Calculated properties

## Zn4Bi2S (P4/mmm)
MACE-MPA-0 (machine-learned potential) results
lowest zone-center optical phonon frequency (negative if imaginary): -136.0 1/cm

## ordered Hf₀.₅Zr₀.₅N (P4/mmm)
PBEsol results
lowest zone-center optical phonon frequency (negative if imaginary): 176.4 1/cm

## Ni5 Sr1 (P6/mmm)
PET-OMat-S (machine-learned potential) results
lowest zone-center optical phonon frequency (negative if imaginary): 96.74 1/cm

## Co7 Mo3 W3 (R3m)
MACE-MPA-0 (machine-learned potential) results
lowest zone-center optical phonon frequency (negative if imaginary): 60.49 1/cm

## C1 Ga4 (Pm-3m)
MACE-MPA-0 (machine-learned potential) results
lowest zone-center optical phonon frequency (negative if imaginary): -71.21 1/cm

## Li1 Mg1 Sb1 (P4/nmm)
optB88-vdW results
lowest zone-center optical phonon frequency (negative if imaginary): 74.50 1/cm

## Hf2 N1 Se1 (Pmm2)
MACE-MPA-0 (machine-learned potential) results
lowest zone-center optical phonon frequency (negative if imaginary): 77.35 1/cm

## ordered Sn₀.₅Si₀.₅O₂ (P-3m1)
rigid-ion Morse (force field) results
lowest zone-center optical phonon frequency (negative if imaginary): -218.2 1/cm